GFN1-xTB (tight binding) gives W4S7Se (P3m1) (at 2 GPa) a volume of 16.7 Å³ per atom. GGA-PBEsol predicts that ordered NaCl0.5Br0.5 (R-3m, #166) has an energy of formation of -1.75 eV per atom. r2SCAN meta-GGA gives ordered PtSn0.5Si0.5 (Pmn21, #31) (+2% biaxial strain in the (001) plane) a lattice constant a of 3.673 Å, a lattice constant b of 6.415 Å, a lattice constant c of 5.981 Å, a density of 12.65 g/cm³, a mean distance to the nearest neighbour of 2.531 Å and a shortest distance from Pt to its first shell of neighbours of 2.447 Å. PET-MAD-S 1.6 (machine-learned potential) gives half-Heusler MgCuSb (F-43m, #216) (-1.5% biaxial strain in the (001) plane) an energy relative to the unstrained cell of 3.474 meV/atom and a mean in-plane stress, positive in tension of -1.932 GPa. GGA-PBEsol gives Y3Sc2InN6 (Cm, #8) (-0.75% biaxial strain in the (010) plane) a hole mass (harmonic mean over directions) of 0.543 m_e, an energy relative to the unstrained cell of 1.876 meV/atom and a mean in-plane stress, positive in tension of -2.962 GPa. HSE06@PBE gives Pb2AsTaO6 (Amm2, #38) (on the lattice of Pb2SbTaO6) a computed band gap of 1.94 eV. rVV10 predicts that ZnSn3O4 (P4mm) (at 6 GPa) has a hole mass (harmonic mean over directions) of 1.378 m_e. WC predicts that BAl6PAs6 (Imm2, #44) (remark: doubtful: it includes the strain energy of another functional's geometry) has an energy of formation of -0.34 eV per atom. PBEsol+D3 predicts that a sheet of BiSbSe3 has a computed band gap of 0.76 eV. GGA-PBEsol gives YSc2N3 (P-3m1, #164) a volume of 12.2 Å³ per atom. GGA-PBE predicts that an atomically thin sheet of BiSbTe3 (-0.5% biaxial strain in its plane) has an electron affinity of 4.21 eV. BLYP predicts that NbW3Si4 (Pmm2) (remark: doubtful: it includes the strain energy of another functional's geometry) has an energy of formation of 0.11 eV per atom. GLLB-SC predicts that In2GaYN4 (Pm, #6) (remark: doubtful) has a hole mass (harmonic mean over directions) of 0.452 m_e. GGA-PBEsol predicts that fcc Ta has a density of states within about 0.2 eV of the Fermi level of 1.200 states/eV per atom and a mean Fermi velocity of 5.716 10⁵ m/s. MACE-MPA-0 (machine-learned potential) gives Zr5CN4 (I4/m) a shear modulus (Hill average) of 149.6 GPa, a Young's modulus (Hill average) of 372.7 GPa, an elastic constant C11 of 463.0 GPa, an elastic constant C12 of 136.6 GPa, an elastic constant C13 of 123.4 GPa and an elastic constant C33 of 503.0 GPa. r2SCAN+rVV10 gives MnI2 (C2/m) a volume of 33.4 Å³ per atom. r2SCAN meta-GGA gives Al4NPAs2 (R3m, #160) (remark: doubtful: the gap is so narrow that the bands may be inverted) a hole mass (harmonic mean over directions) of 0.264 m_e. GGA-PBE gives BaCo2CN (Fmmm, #69) (+3% biaxial strain in the (001) plane) a density of states within about 0.2 eV of the Fermi level of 0.587 states/eV per atom, an energy relative to the unstrained cell of 36.29 meV/atom and a mean in-plane stress, positive in tension of 10.51 GPa. GGA-PBE gives an atomically thin sheet of ZnSc2S4 (remark: doubtful) a density of states within about 0.2 eV of the Fermi level of 0.308 states/eV per atom. PET-MAD-S 1.6 (machine-learned potential) gives ordered In2S1.5Se1.5 (R32, #155) (-3.6% biaxial strain in the (10-10) plane) (remark: without LO-TO splitting) a top optical phonon of 316 cm⁻¹. PBE+D3(BJ) gives HfSn3S8 (P2/m) (+0.5% biaxial strain in the (001) plane) a longest distance from Sn to its first shell of neighbours of 2.626 Å and a strain normal to the (001) plane of -0.376 %. rev-vdW-DF2 predicts that TaSn3S7Se (P3m1, #156) has a density of states within about 0.4 eV of the Fermi level of 0.214 states/eV per atom. GGA-PBEsol predicts that ReMo3S8 (P-6m2) has a density of states within about 0.4 eV of the Fermi level of 0.253 states/eV per atom. HSE06 hybrid DFT gives an atomically thin sheet of SnPtSe4 an electron affinity of 4.53 eV.